DFT results

compound	case	theory	remark	result
gaseous Ru(CO)3(NMe3)	name: tricarbonyl(trimethylamine)ruthenium	binary-encounter-Bethe (BEB) theory on Hartree-Fock orbitals with an ωB97M-V threshold	not checked against measurements; Hartree-Fock's electronic state may differ from DFT's	total electron ionization (EI) cross-section maximum 23.4 Å²; electron energy at the ionization cross section maximum 85 eV
gaseous Ti(iPr)(OMe)3	name: isopropyltrimethoxotitanium	binary-encounter-Bethe (BEB) theory on Hartree-Fock orbitals with an ωB97M-V threshold	not checked against measurements; Hartree-Fock's electronic state may differ from DFT's	total electron ionization (EI) cross-section maximum 24.2 Å²; electron energy at the ionization cross section maximum 82 eV
gaseous AlMe2(OPh)	name: dimethyl(phenoxo)aluminium	binary-encounter-Bethe (BEB) theory on Hartree-Fock orbitals with an ωB97M-V threshold	not checked against measurements	total electron ionization (EI) cross-section maximum 22.3 Å²; electron energy at the ionization cross section maximum 74 eV
gaseous FeBr(CO)2	name: bromodicarbonyliron	binary-encounter-Bethe (BEB) theory on Hartree-Fock orbitals with an ωB97M-V threshold	not checked against measurements; Hartree-Fock's electronic state may differ from DFT's; a ground state's spin is unsure	total electron ionization (EI) cross-section maximum 11.7 Å²; electron energy at the ionization cross section maximum 82 eV
gaseous GeF4(NH3)	name: amminetetrafluorogermanium	binary-encounter-Bethe (BEB) theory on Hartree-Fock orbitals with an ωB97M-V threshold	not checked against measurements	total electron ionization (EI) cross-section maximum 8.66 Å²; electron energy at the ionization cross section maximum 112 eV
gaseous C6F6	name: hexafluorobenzene	binary-encounter-Bethe (BEB) theory on Hartree-Fock orbitals with an ωB97M-V threshold	-	total electron ionization (EI) cross-section maximum 13.7 Å²
gaseous Al(NMe3)	name: (trimethylamine)aluminium	binary-encounter-Bethe (BEB) theory on Hartree-Fock orbitals with an ωB97M-V threshold	not checked against measurements	total electron ionization (EI) cross-section maximum 15.9 Å²; electron energy at the ionization cross section maximum 57 eV
gaseous MgI(OH)	name: hydroxoiodomagnesium	binary-encounter-Bethe (BEB) theory on Hartree-Fock orbitals with an ωB97M-V threshold	not checked against measurements	total electron ionization (EI) cross-section maximum 9.84 Å²; electron energy at the ionization cross section maximum 58 eV
gaseous TiMeCl	name: chloro(methyl)titanium	binary-encounter-Bethe (BEB) theory on Hartree-Fock orbitals with an ωB97M-V threshold	not checked against measurements; Hartree-Fock's electronic state may differ from DFT's	total electron ionization (EI) cross-section maximum 10.3 Å²; electron energy at the ionization cross section maximum 70 eV
gaseous GeCl2(NHMe2)	name: dichloro(dimethylamine)germanium	binary-encounter-Bethe (BEB) theory on Hartree-Fock orbitals with an ωB97M-V threshold	not checked against measurements	total electron ionization (EI) cross-section maximum 17.4 Å²; electron energy at the ionization cross section maximum 70 eV
gaseous SnFBr2	name: dibromofluorotin	binary-encounter-Bethe (BEB) theory on Hartree-Fock orbitals with an ωB97M-V threshold	not checked against measurements	total electron ionization (EI) cross-section maximum 11.6 Å²; electron energy at the ionization cross section maximum 68 eV
gaseous IrI(CO)3	name: tricarbonyliodoiridium	binary-encounter-Bethe (BEB) theory on Hartree-Fock orbitals with an ωB97M-V threshold	not checked against measurements; Hartree-Fock's electronic state may differ from DFT's	total electron ionization (EI) cross-section maximum 17.6 Å²; electron energy at the ionization cross section maximum 77 eV
gaseous Hf(EtCp)(NMe2)3	name: tris(dimethylamido)(ethylcyclopentadienyl)hafnium	binary-encounter-Bethe (BEB) theory on Hartree-Fock orbitals with an ωB97M-V threshold	not checked against measurements; Hartree-Fock's electronic state may differ from DFT's	total electron ionization (EI) cross-section maximum 43.3 Å²; electron energy at the ionization cross section maximum 75 eV
gaseous CrO(OH)	name: hydroxooxochromium	binary-encounter-Bethe (BEB) theory on Hartree-Fock orbitals with an ωB97M-V threshold	not checked against measurements; its ionization threshold is unsure; Hartree-Fock's electronic state may differ from DFT's	total electron ionization (EI) cross-section maximum 6.22 Å²; electron energy at the ionization cross section maximum 102 eV
gaseous CH2OMe	name: methoxymethyl radical	binary-encounter-Bethe (BEB) theory on Hartree-Fock orbitals with an ωB97M-V threshold	-	total electron ionization (EI) cross-section maximum 6.89 Å²
gaseous Hf(NMe2)3(OH)	name: tris(dimethylamido)(hydroxo)hafnium	binary-encounter-Bethe (BEB) theory on Hartree-Fock orbitals with an ωB97M-V threshold	not checked against measurements; Hartree-Fock's electronic state may differ from DFT's	total electron ionization (EI) cross-section maximum 29.1 Å²; electron energy at the ionization cross section maximum 78 eV